DFT results

According to SCAN, In4AlGaPAs5 (Cm) (remark: doubtful: it includes the strain energy of another functional's geometry) has an E_mix (ref. In4Ga2PAs5 and In4Al2PAs5, both Cm) of 0.542 meV per atom.